neutral complex [ZrF(OH)3(H2O)2] in water, S = 0 state in a distorted octahedral environment; B3LYP-D4/C-PCM with no outer waters; length of the Zr–F bond 1.998 Å; shortest Zr–O(hydroxide) distance 2.009 Å; length of the longest zirconium–hydroxide bond 2.020 Å; distance from Zr to the nearest coordinated water oxygen 2.335 Å; maximum Zr–O distance to coordinated water 2.373 Å